Simulation summary

r²SCAN+U+rVV10 run on high-pressure δ-O5V2 finished: shear modulus = 71 GPa, Young's modulus = 184 GPa
r²SCAN+rVV10 run on In3As2 in P-3m1 finished: shear modulus = 7 GPa, Young's modulus = 21 GPa
r²SCAN run on CN4Zr2 in P63/mmc, #194 finished: shear modulus = 33 GPa, Young's modulus = 92 GPa
r²SCAN+D4 run on AsOSSbSe in P21/c, #14 finished: shear modulus = 13 GPa, Young's modulus = 33 GPa
r²SCAN run on HfN4RbTi2 in P21/m, #11 finished: shear modulus = 104 GPa, Young's modulus = 257 GPa
r²SCAN+rVV10 run on O6Ti2V in C2/m, #12 finished: shear modulus = 60 GPa, Young's modulus = 164 GPa
r²SCAN run on Rb2Y3BO4N2 in R-3m finished: shear modulus = 44 GPa, Young's modulus = 115 GPa
r²SCAN run on ordered Hf0.75Ti0.25C in R-3m, #166 finished: shear modulus = 190 GPa, Young's modulus = 454 GPa
r²SCAN+rVV10 run on K2MgSe4Sn in I-42m, #121 finished: shear modulus = 17 GPa, Young's modulus = 41 GPa
r²SCAN run on Cr2GeO5 in C2/c, #15 finished: shear modulus = 114 GPa, Young's modulus = 289 GPa
r²SCAN run on TiW4C5 in P-6m2 finished: shear modulus = 272 GPa, Young's modulus = 658 GPa
r²SCAN+rVV10 run on AlGaSe3 in Cc, #9 finished: shear modulus = 24 GPa, Young's modulus = 60 GPa
r²SCAN run on Mg7Mo12O32Rb2 in P-3m1, #164 finished: shear modulus = 39 GPa, Young's modulus = 107 GPa
r²SCAN run on C7Sc6Ta2 in Fm-3m, #225 finished: shear modulus = 137 GPa, Young's modulus = 330 GPa
r²SCAN run on RaSrWO5 in Pnma finished: shear modulus = 45 GPa, Young's modulus = 117 GPa
r²SCAN run on Sc3Si4W2 in P41212, #92 finished: shear modulus = 110 GPa, Young's modulus = 268 GPa
r²SCAN+rVV10 run on S4Zr3 in Cmmm, #65 finished: shear modulus = 53 GPa, Young's modulus = 136 GPa
r²SCAN run on Cs3BiS4 in Pnma finished: shear modulus = 7 GPa, Young's modulus = 17 GPa
r²SCAN run on SnGe2Si7 in I-4m2 finished: shear modulus = 59 GPa, Young's modulus = 143 GPa
r²SCAN run on CsLa3In2Se6 in P-1 finished: shear modulus = 11 GPa, Young's modulus = 28 GPa
r²SCAN+rVV10 run on Al3GeK in P4/nmm, #129 finished: shear modulus = 21 GPa, Young's modulus = 54 GPa
r²SCAN+rVV10 run on Al7As7Ga6MoNSb6 in R3, #146 finished: shear modulus = 34 GPa, Young's modulus = 89 GPa
r²SCAN+U run on AgFeMo2O8 in C2/c, #15 finished: shear modulus = 21 GPa, Young's modulus = 53 GPa
r²SCAN run on Tl4AgNb3O14 in R-3m finished: shear modulus = 65 GPa, Young's modulus = 171 GPa